DFT results

In2Pd (010) in Fddd, thickness t = 12.3 Å
functional: vdW-DF3-opt2
work function: 4.2 eV

Au5MgSr (100) in I-4m2, thickness t = 14.3 Å
functional: r²SCAN
work function: 4.4 eV

Ni6PdCo2 (001) in C2/m, thickness t = 7.1 Å
functional: HSE06
remark: doubtful
work function: 3.8 eV

ZnCu2AuY4 (10-10) in R-3m, thickness t = 4.3 Å
functional: r2SCAN+SOC
work function: 3.1 eV

V2NAs (11-20) in P63/mmc, thickness t = 6.1 Å
functional: PBEsol
work function: 4.4 eV

Ag3Cu4 in R-3m, (11-20) surface, 4.1 Å film
functional: r2SCAN+SOC
remark: doubtful: the k-mesh, or the interpolation on it, may be too coarse
work function: 4.3 eV

ZrSc3, (0001) slab, ≈8-Å-thick layer
functional: HSE12s
work function: 4.0 eV

Sc2Y3 (11-20) in R-3m, thickness t = 6.8 Å
functional: r²SCAN
work function: 3.1 eV

InPtF6 in C2/m, freestanding sheet, N = 2 layers
functional: MVS
work function: 6.4 eV

HfMgAs2 (10-10) in R-3m, thickness t = 4.4 Å
functional: HSE06
work function: 4.6 eV

Ni2MgSi2, (100) slab, roughly 11 angstroms thick, using the ordered phase's crystallographic axes, outermost magnesium atoms replaced by indium
functional: r²SCAN
work function: 4.8 eV

W2GeSi3 (010) in Immm, thickness t = 11.9 Å
functional: LDA
work function: 4.5 eV

Ta3Li2N5 (001) in C2/m, thickness t = 9.6 Å
functional: HSE06
work function: 3.0 eV

CrNb4N5 (100) in I4/m, thickness t = 13.7 Å
functional: HSE06
remark: doubtful
work function: 3.1 eV

Cu3PdPt2 (110) in P4/mmm, thickness t = 5.8 Å
functional: PBEsol
work function: 5.3 eV

Pd3Se2 (100) in Cmcm, thickness t = 5.4 Å
functional: vdW-DF-C09
work function: 5.0 eV